crystal	functional	initial-state Au-P bond length for the ligand that is lost [Å]	total Wiberg-Mayer bond order to the leaving ligand	k_rel (relaxed force constant) of the bond undergoing dissociation [N/m]	net charge on the dissociating ligand in the undissociated reactant from Bader analysis [e]	non-ZPE-corrected dissociation energy to fragments in their unrelaxed geometries [kJ/mol]
gas-phase reaction AuMe(PMe3) → AuMe + PMe3	PBE0-D3(BJ)	2.284	0.49	177	0.36	209